Calculations on tetragonal scandium indium aluminum carbide Sc2InAlC (#123) with PET-OMAD-S (machine-learned potential) yield a shear modulus (Hill average) of 76.23 GPa, a Young's modulus (Hill average) of 184.3 GPa, an elastic constant C11 of 222.7 GPa, an elastic constant C12 of 23.40 GPa, an elastic constant C13 of 66.87 GPa and an elastic constant C33 of 189.6 GPa.